- Zr2Sn2S5Se3 (Cm), neutral Se-on-Sn antisite (next to 4 S and 2 Se), 24-atom cell, from the pure elements: r²SCAN ΔEf 2.16 eV
- ordered Sn0.25Ge0.125Si0.625 (Pmm2), neutral Ge antisite on the Si site (next to 1 Ge, 2 Si and 1 Sn), 32-atom supercell, referenced to the pure elements: MACE-MPA-0 (machine-learned potential) ΔEf -0.06 eV
- Pt3Zn3Al2 (Pm), neutral missing Pt atom (site 2 of 3), 32-atom supercell, referenced to the pure elements: AM05 (remark: doubtful: it includes the strain energy of another functional's geometry) ΔEf 2.12 eV
- ordered Ge0.75Si0.25O2 (Immm), neutral missing O atom (site 3 of 3), 36-atom supercell, referenced to the pure elements: PBE ΔEf 4.28 eV
- In5Sn (R32), neutral Sn antisite on the In site (next to 10 In and 2 Sn), +2% biaxial (0001) strain, 24-atom supercell, Sn-rich conditions: r²SCAN (remark: doubtful: it includes the strain energy of another functional's geometry) ΔEf 0.28 eV
- TiMoS2Se2 (P-6m2), neutral S-on-Se antisite, 24-atom cell, from the pure elements: PBE+D3(BJ) ΔEf -0.45 eV
- Ga2AlN2P (P3m1), neutral missing Ga atom (site 1 of 4), 36-atom supercell, referenced to the pure elements: PBEsol ΔEf -0.53 eV
- ZrTaIr2Si2 (Pmn21), neutral Si-on-Ir antisite (site 2 of 2), 24-atom cell, from the pure elements: r2SCAN+SOC (remark: doubtful: it includes the strain energy of another functional's geometry) ΔEf 2.26 eV
- NbMo3S5Se3 (P3m1), neutral Se antisite on the S site (site 3 of 5), 36-atom supercell, referenced to the pure elements: SCAN (remark: doubtful: it includes the strain energy of another functional's geometry) ΔEf 0.59 eV
- SnBiSbSe4 (R3m), neutral Sb vacancy, 28-atom cell, from the pure elements: SevenNet-l3i5 (machine-learned potential) (remark: doubtful: it includes the strain energy of another functional's geometry) ΔEf 0.56 eV
- Ti3Co3Ge2Si (P3), neutral missing Ge atom (next to 3 Co and 6 Ti), 27-atom supercell, referenced to the pure elements: PBEsol ΔEf 3.21 eV
- ScInAlN3 (P3m1), neutral In antisite on the Al site, 24-atom supercell, referenced to the pure elements: PBE (remark: doubtful: it includes the strain energy of another functional's geometry) ΔEf 3.78 eV